DFT results

Calculations on Hf-doped α-Ga2O3 (R-3c) with 6.25% of the Ga sites substituted (2.6×10²¹ cm⁻³) (non-SOC calculation, ordered array of neutral impurities, host at its undoped r2SCAN lattice constants) with HSE06 on r2SCAN geometries (remark: not checked against measurements) yield an avg. energy of the Hf d level in the CB (vs. VBM) of 7.46 eV, a conduction-band Hf d-level bottom (VBM set to zero) of 7.26 eV, an upper edge of the hafnium d resonance in the conduction band with respect to the valence-band maximum of 7.70 eV, a filling factor of the Hf d level inside the conduction band (CB) of 0.0 % and a Hf character of the Hf d level in the conduction band of 60 %.